Al<sub>3</sub>ZnNb<sub>2</sub> (P6<sub>3</sub>/mmc, No. 194), (10-10) surface plane, 13.3 Å film
functional: DFT-HSE06
remark: doubtful: it includes the strain energy of another functional's geometry
E<sub>surf</sub>: 2.00 J/m2